Simulation summary

Crystal & Space group & System & Method & Remark & Relative energy vs. Fmm2 ordering [meV atom⁻¹] \\
\hline
Tl2Ga2SeTe3 & Cmcm & - & SCAN & doubtful: it includes the strain energy of another functional's geometry & -1.204 \\
Na3PS2Se2 & Cc & Cc order & MACE-MPA-0 (machine-learned potential) & doubtful: the cells may differ in a second way, such as a distortion that only some of them made, so their differences needn't come from the stated change & -5.112 \\
Nb2WCrN4 & Pmm2 & - & LAK & doubtful: it includes the strain energy of another functional's geometry & 28.93 \\
In2Al2As3P & Amm2 & - & r²SCAN & - & 2.701 \\
Na4Mg2SeS3 & P1 & - & LDA & doubtful: it includes the strain energy of another functional's geometry & 0.311 \\